compound; system; theory; remark; harmonic O-H stretching frequency [1/cm]; d_O-H [Å]; net atomic charge of H from Bader analysis [e]
interstitial H in amorphous In-Sn oxide (In:Sn = 5:1); charge +1, as a hydroxyl whose O is bonded to Sn at 2.08 Å, In at 2.33 Å, with the next O 2.0 Å from H; DFT-r2SCAN; "a learned potential made the glass; this method's wavenumbers just missed their lab check"; 3395; 0.984; 0.61